Computed values

Compound & Symmetry & Functional & Result \\
\hline
tetragonal ZnRu$_2$Zr$_3$ & P4/mmm & r²SCAN & unsigned quadrupole coupling constant (QCC) of Zn 9.23 MHz; maximum zinc nuclear quadrupole resonance (NQR) frequency 2.77 MHz \\
tetragonal Al$_2$Ir$_3$Sc & P4/mmm & r²SCAN & unsigned quadrupole coupling constant (QCC) of Al 1.55 MHz; maximum aluminum nuclear quadrupole resonance (NQR) frequency 0.466 MHz \\
tetragonal AlIr$_3$V$_2$ & P4/mmm & r²SCAN & unsigned quadrupole coupling constant (QCC) of Al 1.49 MHz; maximum aluminum nuclear quadrupole resonance (NQR) frequency 0.448 MHz \\
monoclinic NiRbCsI$_4$ & P2$_1$/m & r2SCAN+U+rVV10 & unsigned quadrupole coupling constant (QCC) of Rb 6.21 MHz; maximum rubidium nuclear quadrupole resonance (NQR) frequency 3.52 MHz; main component V$_{zz}$ of the EFG tensor at Ni 3.77 ×10²¹ V/m²; (V$_{xx}$ − V$_{yy}$)/V$_{zz}$ at the Ni site 0.32; unsigned quadrupole coupling constant (QCC) of Ni 14.8 MHz; maximum nickel nuclear quadrupole resonance (NQR) frequency 7.51 MHz \\
tetragonal VMn$_2$F$_8$ & I-42m & r2SCAN+U & unsigned quadrupole coupling constant (QCC) of V 20.8 MHz; maximum vanadium nuclear quadrupole resonance (NQR) frequency 4.46 MHz \\
tetragonal GaZr & I4$_1$/amd & r²SCAN & unsigned quadrupole coupling constant (QCC) of Ga 10.8 MHz; maximum gallium nuclear quadrupole resonance (NQR) frequency 6.04 MHz \\
monoclinic C$_{12}$H$_{16}$N$_4$NiO$_4$S & C2/c & r2SCAN+rVV10 & unsigned quadrupole coupling constant (QCC) of S 1.10 MHz; maximum sulfur nuclear quadrupole resonance (NQR) frequency 0.588 MHz \\
monoclinic Na$_2$ZnPO$_5$H & P2$_1$/c & r²SCAN & unsigned quadrupole coupling constant (QCC) of H 0.237 MHz; maximum hydrogen nuclear quadrupole resonance (NQR) frequency 0.182 MHz; main component V$_{zz}$ of the EFG tensor at P -2.81 ×10²¹ V/m²; (V$_{xx}$ − V$_{yy}$)/V$_{zz}$ at the P site 0.71 \\
tetragonal PdNiLaGe$_2$ & P4/nmm & r²SCAN & unsigned quadrupole coupling constant (QCC) of Ni 5.19 MHz; maximum nickel nuclear quadrupole resonance (NQR) frequency 2.60 MHz; main component V$_{zz}$ of the EFG tensor at Pd 1.33 ×10²¹ V/m²; (V$_{xx}$ − V$_{yy}$)/V$_{zz}$ at the Pd site 0.00; unsigned quadrupole coupling constant (QCC) of Pd 21.2 MHz; maximum palladium nuclear quadrupole resonance (NQR) frequency 6.35 MHz \\
AgAu7In2Bi2 & C2/m & r²SCAN & unsigned quadrupole coupling constant (QCC) of Bi 203 MHz; maximum bismuth nuclear quadrupole resonance (NQR) frequency 33.5 MHz \\
rhombohedral K$_2$HfB$_2$O$_6$ & R-3m & r²SCAN & unsigned quadrupole coupling constant (QCC) of Hf 293 MHz; maximum hafnium nuclear quadrupole resonance (NQR) frequency 62.7 MHz; main component V$_{zz}$ of the EFG tensor at B 2.70 ×10²¹ V/m²; (V$_{xx}$ − V$_{yy}$)/V$_{zz}$ at the B site 0.00; unsigned quadrupole coupling constant (QCC) of B 2.65 MHz; maximum boron nuclear quadrupole resonance (NQR) frequency 1.33 MHz \\
orthorhombic ZnCeRbTe$_3$ & Cmcm & r2SCAN+rVV10 & unsigned quadrupole coupling constant (QCC) of Zn 9.61 MHz; maximum zinc nuclear quadrupole resonance (NQR) frequency 2.81 MHz \\
orthorhombic TiAg$_2$Rb$_2$Se$_4$ & C222 & r2SCAN+rVV10 & unsigned quadrupole coupling constant (QCC) of Ti 7.64 MHz; maximum titanium nuclear quadrupole resonance (NQR) frequency 1.64 MHz; main component V$_{zz}$ of the EFG tensor at Se 9.38 ×10²¹ V/m²; (V$_{xx}$ − V$_{yy}$)/V$_{zz}$ at the Se site 0.72 \\
Ca5Bi2Sb2 & Cmce & r2SCAN+rVV10 & unsigned quadrupole coupling constant (QCC) of Sb 609 MHz; maximum antimony nuclear quadrupole resonance (NQR) frequency 183 MHz \\
hexagonal Pd$_3$La$_2$Sb & P6$_3$/mmc & r²SCAN & unsigned quadrupole coupling constant (QCC) of Sb 65.6 MHz; maximum antimony nuclear quadrupole resonance (NQR) frequency 19.7 MHz \\
orthorhombic PtPdLa & Imma & r²SCAN & unsigned quadrupole coupling constant (QCC) of Pd 185 MHz; maximum palladium nuclear quadrupole resonance (NQR) frequency 55.1 MHz \\